First-principles data

Formula & Functional & Remark & Result \\
\hline
KHoS2(10-14) (R-3m)/PbZrO3(100) (Pbam) heterojunction & r²SCAN+rVV10 with HSE06 band edges & 4f levels left out & valence band discontinuity ΔE_v (positive if higher in KHoS2) -0.103 eV; conduction band discontinuity ΔE_c (positive if higher in KHoS2) -0.456 eV \\
BeSe(110) (F-43m)/ZrSe2(0001) (P-3m1) heterojunction & r²SCAN+rVV10 with HSE06 band edges & - & valence band discontinuity ΔE_v (positive if higher in BeSe) -0.557 eV; conduction band discontinuity ΔE_c (positive if higher in BeSe) 1.93 eV \\
BaSe(100) (Fm-3m)/AlN(11-20) (P6_3mc) heterojunction & r²SCAN+rVV10 with HSE06 band edges & - & valence band discontinuity ΔE_v (positive if higher in BaSe) 1.14 eV; conduction band discontinuity ΔE_c (positive if higher in BaSe) -1.84 eV \\
InN(10-10) (P6_3mc)/TaVO5(100) (Pnma) heterojunction & r²SCAN+rVV10 with HSE06 band edges & - & valence band discontinuity ΔE_v (positive if higher in InN) 2.79 eV; conduction band discontinuity ΔE_c (positive if higher in InN) -0.0224 eV \\
RuP2(001) (Pnnm)/MoSe2(0001) (P6_3/mmc) heterojunction, fit 2 & r²SCAN+rVV10 with HSE06 band edges & - & valence band discontinuity ΔE_v (positive if higher in RuP2) 0.266 eV; conduction band discontinuity ΔE_c (positive if higher in RuP2) -0.0895 eV \\
HoAuSn(110) (F-43m)/SnO2(100) (P4_2/mnm) heterojunction & r²SCAN+rVV10 with HSE06 band edges & 4f levels left out & valence band discontinuity ΔE_v (positive if higher in HoAuSn) 3.56 eV; conduction band discontinuity ΔE_c (positive if higher in HoAuSn) 0.744 eV \\
Ho2O3(110) (Ia-3)/HfO2(100) (P4_2/nmc) heterojunction & r²SCAN+rVV10 with HSE06 band edges & 4f levels left out & valence band discontinuity ΔE_v (positive if higher in Ho2O3) -0.103 eV; conduction band discontinuity ΔE_c (positive if higher in Ho2O3) -0.870 eV \\
MgSe(100) (Fm-3m)/NaH(100) (Fm-3m) heterojunction & r²SCAN+rVV10 with HSE06 band edges & - & valence band discontinuity ΔE_v (positive if higher in MgSe) 0.458 eV; conduction band discontinuity ΔE_c (positive if higher in MgSe) -1.90 eV \\
P21/m HfSe3(001) on Fm-3m Cs2SnCl6(110) & r²SCAN+rVV10 with HSE06 band edges & - & valence band discontinuity ΔE_v (positive if higher in HfSe3) 2.60 eV; conduction band discontinuity ΔE_c (positive if higher in HfSe3) -0.497 eV \\
BiOCl(001) (P4/nmm)/TmOI(001) (P4/nmm) heterojunction & r²SCAN+rVV10 with HSE06 band edges & 4f levels left out & valence band discontinuity ΔE_v (positive if higher in BiOCl) -1.57 eV; conduction band discontinuity ΔE_c (positive if higher in BiOCl) -2.22 eV \\
Cmcm TlI(001) on P-4m2 AlGaAs2(100) [zincblende (110)] & r²SCAN+rVV10 with HSE06 band edges & - & valence band discontinuity ΔE_v (positive if higher in TlI) -1.13 eV; conduction band discontinuity ΔE_c (positive if higher in TlI) -0.631 eV \\
SrO(100) (Fm-3m)/Ag2ZnSiO4(010) (Pc) heterojunction & r²SCAN+rVV10 with HSE06 band edges & - & valence band discontinuity ΔE_v (positive if higher in SrO) 0.115 eV; conduction band discontinuity ΔE_c (positive if higher in SrO) 2.71 eV \\
KCl(100) (Fm-3m)/CaSO4(010) (Cmcm) heterojunction & r²SCAN+rVV10 with HSE06 band edges & - & valence band discontinuity ΔE_v (positive if higher in KCl) 1.07 eV; conduction band discontinuity ΔE_c (positive if higher in KCl) -0.549 eV \\
P4/nmm CaHCl(001) on C2/c BiVO4(11-1) & r²SCAN+rVV10 with HSE06 band edges & - & valence band discontinuity ΔE_v (positive if higher in CaHCl) -0.659 eV; conduction band discontinuity ΔE_c (positive if higher in CaHCl) 1.12 eV \\
CdZnTe2(100) (P-4m2) [zincblende (110)]/Cu2MgSiS4(010) (Pmn2_1) heterojunction & r²SCAN+rVV10 with HSE06 band edges & - & valence band discontinuity ΔE_v (positive if higher in CdZnTe2) 0.762 eV; conduction band discontinuity ΔE_c (positive if higher in CdZnTe2) -0.816 eV \\
F-43m GaAs(110) on I4/mmm Ba2ZnN2(001) & r²SCAN+rVV10 with HSE06 band edges & - & valence band discontinuity ΔE_v (positive if higher in GaAs) -0.758 eV; conduction band discontinuity ΔE_c (positive if higher in GaAs) -0.636 eV \\
CuAlS2(110) (I-42d)/CuAlTe2(110) (I-42d) heterojunction & r²SCAN+rVV10 with HSE06 band edges & - & valence band discontinuity ΔE_v (positive if higher in CuAlS2) -0.669 eV; conduction band discontinuity ΔE_c (positive if higher in CuAlS2) 0.355 eV \\
SrTiO3(110) (Pm-3m)/ScAlN2(110) (Pmc2_1) [wurtzite (10-10)] heterojunction & r²SCAN+rVV10 with HSE06 band edges & - & valence band discontinuity ΔE_v (positive if higher in SrTiO3) -1.75 eV; conduction band discontinuity ΔE_c (positive if higher in SrTiO3) -2.62 eV \\
Na3As(10-11) (P6_3/mmc)/RbBr(100) (Fm-3m) heterojunction & r²SCAN+rVV10 with HSE06 band edges & - & valence band discontinuity ΔE_v (positive if higher in Na3As) 4.11 eV; conduction band discontinuity ΔE_c (positive if higher in Na3As) -0.530 eV \\
I-42d AgInTe2(001) on P4mm BaTiO3(100) & r²SCAN+rVV10 with HSE06 band edges & - & valence band discontinuity ΔE_v (positive if higher in AgInTe2) 0.778 eV; conduction band discontinuity ΔE_c (positive if higher in AgInTe2) -1.71 eV \\
F-43m ZrCoBi(110) on Cc Cu2SnS3(010) & r²SCAN+rVV10 with HSE06 band edges & - & valence band discontinuity ΔE_v (positive if higher in ZrCoBi) -0.0498 eV; conduction band discontinuity ΔE_c (positive if higher in ZrCoBi) 0.643 eV \\
Pbcn BiVO4(010) on Cmc21 K2S3(010) & r²SCAN+rVV10 with HSE06 band edges & - & valence band discontinuity ΔE_v (positive if higher in BiVO4) -2.37 eV; conduction band discontinuity ΔE_c (positive if higher in BiVO4) -1.19 eV \\
R-3 Zn2SiO4(11-20) on R-3m Cs2O(0001) & r²SCAN+rVV10 with HSE06 band edges & - & valence band discontinuity ΔE_v (positive if higher in Zn2SiO4) -3.82 eV; conduction band discontinuity ΔE_c (positive if higher in Zn2SiO4) -1.24 eV \\
AgI(110) (F-43m)/InGaO3(10-12) (P6_3/mmc) heterojunction & r²SCAN+rVV10 with HSE06 band edges & - & valence band discontinuity ΔE_v (positive if higher in AgI) 2.70 eV; conduction band discontinuity ΔE_c (positive if higher in AgI) 1.68 eV \\
HfZrO4(001) (P-1) [baddeleyite (001)]/ScAlN2(010) (Pmc2_1) [wurtzite (10-10)] heterojunction & r²SCAN+rVV10 with HSE06 band edges & - & valence band discontinuity ΔE_v (positive if higher in HfZrO4) -2.02 eV; conduction band discontinuity ΔE_c (positive if higher in HfZrO4) -0.860 eV \\
BaTiO3(11-20) (R3m)/BaZnO2(01-12) (P3_121) heterojunction & r²SCAN+rVV10 with HSE06 band edges & - & valence band discontinuity ΔE_v (positive if higher in BaTiO3) -0.510 eV; conduction band discontinuity ΔE_c (positive if higher in BaTiO3) -0.824 eV \\
KAs(001) (P2_12_12_1)/FeF2(001) (P4_2/mnm) heterojunction, fit 2 & r²SCAN+rVV10 with HSE06 band edges & - & valence band discontinuity ΔE_v (positive if higher in KAs) 0.621 eV; conduction band discontinuity ΔE_c (positive if higher in KAs) -1.74 eV \\
SrGa4O7(110) (C2/c)/BaO(100) (Fm-3m) heterojunction & r²SCAN+rVV10 with HSE06 band edges & - & valence band discontinuity ΔE_v (positive if higher in SrGa4O7) -1.63 eV; conduction band discontinuity ΔE_c (positive if higher in SrGa4O7) -0.479 eV \\
P42/mnm MgF2(100) on Fm-3m LaP(100) & r²SCAN+rVV10 with HSE06 band edges & - & valence band discontinuity ΔE_v (positive if higher in MgF2) -7.27 eV; conduction band discontinuity ΔE_c (positive if higher in MgF2) 2.29 eV \\
LiOH(001) (P4/nmm)/BiOBr(001) (P4/nmm) heterojunction & r²SCAN+rVV10 with HSE06 band edges & - & valence band discontinuity ΔE_v (positive if higher in LiOH) 1.76 eV; conduction band discontinuity ΔE_c (positive if higher in LiOH) 5.15 eV \\
CaTiSiO5(100) (P2_1/c)/CuInSe2(103) (I-42d) heterojunction & r²SCAN+rVV10 with HSE06 band edges & - & valence band discontinuity ΔE_v (positive if higher in CaTiSiO5) -3.37 eV; conduction band discontinuity ΔE_c (positive if higher in CaTiSiO5) 0.624 eV \\
Bi2Te2Se(0001) (R-3m)/Na3As(0001) (P6_3/mmc) heterojunction & r²SCAN+rVV10 with HSE06 band edges & - & valence band discontinuity ΔE_v (positive if higher in Bi2Te2Se) -0.924 eV; conduction band discontinuity ΔE_c (positive if higher in Bi2Te2Se) -1.34 eV \\